Simulation summary

compound, symmetry, theory, energy offset ΔE to the next same-spin valence band [eV]
Ag4MnSb2S6, P21/c, r2SCAN, 0.07